Computed values

- NbS2, neutral V(S) center in a sheet, 36-atom supercell: GGA-PBEsol (remark: doubtful: the average over energy may be far from the value at the Fermi level itself, and can even change the other way) density of states within about 0.4 eV of the Fermi energy 0.542 states/eV per atom
- Ru2HfSrSi2 (P4mm), neutral Si(Ru) center, 24-atom supercell: revPBE density of states within about 0.4 eV of the Fermi energy 0.597 states/eV per atom